Simulation summary

According to HSE, orthorhombic In2GaBSb3P (No. 25) has a formation energy referenced to the Pmm2 phases of In2GaBSb4 and In2GaBP4 of 9.143 meV atom⁻¹.